r²SCAN run on TiSi2 [Fddd], interstitial H atom, a < b < c axis setting (remark: not checked against measurements) finished: formation energy above that of the most favorable H site, at the Ti-rich extreme where the formation energy of a native defect falls to zero = 0.00 eV, formation energy above that of the most favorable H site, at the Si-rich extreme where the formation energy of a native defect falls to zero = 0.00 eV, relative formation energy of H (most stable site = 0) at chemical potentials midway between the two limits = 0.00 eV
HSE06 ΔSCF on r2SCAN+rVV10 geometries run on hydroxylated (-111) surface of monoclinic HfO2 (2.3 terminal OH/nm², 2.3 bridging OH/nm², 2.3 H2O/nm²), surface Hf atom (bonded to 6 O; 2.1 Å below the surface's top heavy atom; one of 3 alike) (remark: its lab check passed, but had no case like this; its calibration, in a metal, may not carry over; less sure for a transition metal in a compound) finished: Hf 4f7/2 XPS binding energy on the vacuum scale with single-line experimental calibration = 21.13 eV
r2SCAN+rVV10 run on (Y, Ta)-codoped t-ZrO2 (P42/nmc) with dopants on 12.5% and 12.5% of cation sites, respectively, relaxed lattice parameters and positions (zero stress), one Zr24Y4Ta4O64 SQS, no configurational averaging finished: calculated density = 6.558 g/cm³, effective IR-active phonon frequency = 243 cm-1
r2SCAN+rVV10 run on amorphous SiO2 terminated with free OH groups at 1.4 per nm², etch step (*O)2SiF2 + HCl(g) → (*O)SiClF2 + *OH (HCl breaking the Si-O back bond; once the site has reacted with 1 HF), 1.45 nm² slab cell, reaction at the Si with starting bonds of 1.58 and 1.58 Å to F and 1.59 and 1.60 Å to O, of which the 1.60 Å one is cleaved (remark: one patch of a glass that a learned potential made; one site of one small amorphous model; the surface is metastable, as it has a lower form) finished: new Si-Cl bond length in the product = 2.02 angstrom, new O-H bond length in the product = 0.96 angstrom
ωB97M-V//r2SCAN+rVV10 run on (110) NiF2, reaction Ni(CH3)* + F* + Al(CH3)3(g) → Ni(CH3)2* + AlF(CH3)2(g) at a top Ni atom (originally bonded to 5 F), 1.20 nm² slab cell (remark: not checked against measurements; includes a rearrangement of the surface) finished: reaction energy for uptake of the ligand = 1.10 eV
transition-state theory on r2SCAN-D4//PBE0-D3(BJ) run on gas-phase reaction Ta(NEt)(OiPr)3 → Ta(NEt)(OH)(OiPr)2 + propene (remark: not checked against measurements) finished: log10 k_uni (s⁻¹) in the high-pressure limit at 200 °C = -11.9, log10 k_uni (s⁻¹) in the high-pressure limit at 300 °C = -7.4, log10 k_uni (s⁻¹) in the high-pressure limit at 400 °C = -4.2
ωB97X-D3(BJ) run on gaseous SCl⁻, singlet, anion of: sulfur monochloride finished: net Hirshfeld charge on the S atom = -0.68 e, net Hirshfeld charge on the Cl atom = -0.32 e
r2SCAN+rVV10//rev-vdW-DF2 run on CCHC(O)CHC adsorbed on Rh(211) (remark: the same calculation in rev-vdW-DF2 missed its lab check; the slab's lower magnetic state isn't used) finished: ΔE_form with CH4, H2O and H2 gases as the energy reference = 5.86 eV